methyl-terminated amorphous SiO2 with residual OH (2.8 Si-CH3 and 1.4 OH per nm²), a model of SiOCH, reaction O-H* + SiMe3(NEt2) → O-SiMe3* + HNEt2 (SiMe3(NEt2) = (diethylamino)trimethylsilane), supercell area of 1.45 nm² | HSE06-D3(BJ)//r²SCAN+rVV10 (remark: r2SCAN+rVV10 missed its lab check on barriers; one patch of a glass that a learned potential made; the slab may have a lower form) | transition-state energy relative to the adsorbed state 0.51 eV | energy of the transition state with respect to the separated reactants -0.41 eV
Ge monolayer on Si(001)-(2×1), bare except at the reaction site, reaction C(CH3)3* → H* + CH2C(CH3)2(g) (β-hydride elimination; the group's β H atom goes to a surface Ge atom that is two bonds from its site) at the two atoms of one dimer (Ge-C(CH3)3 and Ge-H), surface supercell of 2.36 nm² | HSE06-D3(BJ)//r²SCAN+rVV10 (remark: not checked against measurements; a spin crossing wasn't calculated; a state with two lone dangling bonds may have a lower, spin-polarized form) | activation energy E_a 2.06 eV | ΔE‡_rev (adsorbed products) 1.12 eV | E_a,overall incl. desorption (largest energy increase from any state to a later one) 2.06 eV
otherwise clean Si(001)-2×1, reaction Br* + H* → HBr(g) (recombinative desorption) at the two atoms of one dimer (Si-Br and Si-H), 2.36 nm² cell | HSE06-D3(BJ)//r²SCAN+rVV10 (remark: r2SCAN+rVV10 missed its lab check on barriers; a lower path may exist; no saddle was found) | activation energy E_a 2.97 eV
clean Cu(111) surface, reaction SiPh(OMe)3 → C9H13O3Si* + H* (by C-H scission; SiPh(OMe)3 = trimethoxy(phenyl)silane), supercell area of 1.48 nm² | rev-vdW-DF2//r²SCAN+rVV10 (remark: r2SCAN+rVV10 missed its lab check on barriers) | transition-state energy relative to the adsorbed state 1.40 eV | energy of the transition state with respect to the separated reactants 0.56 eV